First-principles data

With DFT-PBE, we obtain for the neutral point defect V_Ca in rock-salt calcium telluride in Fm3̄m (Te-rich limit, 32-atom supercell) an E_f of 1.91 eV. With SevenNet-0 (machine-learned potential), we obtain for the neutral point defect V_Pt in A15 Nb₃Pt in Pm3̄n (Nb-rich limit, 32-atom supercell) an E_f of 2.26 eV. With PET-OMat-S (machine-learned potential), we obtain for a neutral S vacancy (next to 1 Cd and 3 Zn) in CdZnS2 in P3m1 (32-atom cell, from the pure elements) an E_f of 3.15 eV. Calculations on the neutral point defect Hᵢ in cuprite cuprous oxide (O-rich limit, 24-atom supercell) with DFT-PBEsol yield an E_f of 0.83 eV. With DFT (LDA), we obtain for the neutral point defect Sbᵢ in rock-salt lanthanum antimonide (La-rich limit, 32-atom supercell) an E_f of 5.44 eV. Calculations on a neutral O vacancy (site 3 of 6) in HgZnSeSO8 in Pm (24-atom cell, from the pure elements) with DFT-PBEsol yield an E_f of 2.54 eV. With PET-OMat-S (machine-learned potential), we obtain for the neutral point defect V_Si (10-fold site) in cobalt nickel silicide CoNiSi₄ in R3̄m (24-site supercell, all Δμ = 0 relative to the elemental phases) an E_f of 1.96 eV. Calculations on the neutral point defect In_Cd in cadmium zinc indium oxide CdZn₂In₂O₆ in R3m (44-site supercell, all Δμ = 0 relative to the elemental phases) with PET-OMat-S+D3(BJ) (machine-learned potential) yield an E_f of -0.90 eV. Calculations on the neutral point defect Gaᵢ in InGa₂SbAs₂ in P3m1 (24-site supercell, all Δμ = 0 relative to the elemental phases) with PBE+D3 yield an E_f of 1.53 eV. With MACE-MPA-0 (machine-learned potential), we obtain for the neutral point defect V_N in sinoite (disilicon dinitride oxide) (40-site supercell, all Δμ = 0 relative to the elemental phases) an E_f of 4.77 eV. With DFT-r2SCAN, we obtain for the neutral point defect V_Si (4-fold site) in zirconium copper silicide ZrCuSi₂ in P4/nmm (32-site supercell, all Δμ = 0 relative to the elemental phases) (remark: doubtful: it includes the strain energy of another functional's geometry) an E_f of 2.07 eV. Calculations on the neutral point defect V_Se (site 3 of 4) in tin platinum selenide Sn₃PtSe₈ in P2/m (24-site supercell, all Δμ = 0 relative to the elemental phases) with r²SCAN+D3(BJ) yield an E_f of 1.70 eV. With rev-vdW-DF2, we obtain for a neutral S-on-W antisite (site 1 of 3) in TaW3S7Se in P3m1 (36-atom cell, from the pure elements) (remark: doubtful: it includes the strain energy of another functional's geometry) an E_f of 5.53 eV. With TPSS, we obtain for the neutral point defect Hf_Si (next to 6 Hf and 2 Si) in C49 hafnium disilicide (Si-rich limit, 30-atom supercell) (remark: doubtful: it includes the strain energy of another functional's geometry) an E_f of 3.15 eV. With PBEsol+D3(BJ)-ATM, we obtain for a neutral Cu vacancy in delafossite CuGaO2 in R-3m (28-atom cell, from the pure elements) an E_f of 1.16 eV. Calculations on a neutral Si vacancy (site 5 of 5) in Si5C4Ge in Cm (30-atom cell, from the pure elements) with PET-OMat-S (machine-learned potential) yield an E_f of 0.40 eV. Calculations on the neutral point defect Oᵢ in rutile ruthenium dioxide (O-rich limit, 24-atom supercell) with DFT-PBEsol yield an E_f of 2.91 eV. With MACE-MPA-0 (machine-learned potential), we obtain for the neutral point defect V_Al (site 3 of 4) in gallium aluminum antimonide GaAl₂Sb₃ in P3m1 (36-site supercell, all Δμ = 0 relative to the elemental phases) an E_f of 1.71 eV. Calculations on the neutral point defect V_N (site 1 of 8) in Sn₃GeSi₂N₈ in Pm (28-site supercell, all Δμ = 0 relative to the elemental phases) with DFT-PBE (remark: doubtful: it includes the strain energy of another functional's geometry) yield an E_f of 3.62 eV. Calculations on the neutral point defect V_Si in Ge₃Si₃N₈ in R3 (28-site supercell, all Δμ = 0 relative to the elemental phases) with DFT-PBE (remark: doubtful: it includes the strain energy of another functional's geometry) yield an E_f of 9.42 eV. With DFT-PBE, we obtain for the neutral point defect Li_Rh (14-fold site) in intermetallic Li₂ZrRh₄Bi in R3̄m (32-site supercell, all Δμ = 0 relative to the elemental phases) an E_f of 0.35 eV. With DFT-r2SCAN, we obtain for the neutral point defect V_Pb in lead fluoride in R3̄m (-3% biaxial (111) strain, 24-atom supercell, Pb-rich conditions) (remark: doubtful: it includes the strain energy of another functional's geometry) an E_f of 5.28 eV. Calculations on the neutral point defect Sn_Zr (site 2 of 2) in calcium zirconium tin carbide Ca₃Zr₃Sn₂C₂ in P4̄m2 (30-site supercell, all Δμ = 0 relative to the elemental phases) with DFT-PBE (remark: doubtful: it includes the strain energy of another functional's geometry) yield an E_f of 2.13 eV. Calculations on the neutral point defect V_S in TlAlSSe in R3m (28-site supercell, all Δμ = 0 relative to the elemental phases) with DFT-PBE (remark: doubtful: it includes the strain energy of another functional's geometry) yield an E_f of 2.53 eV.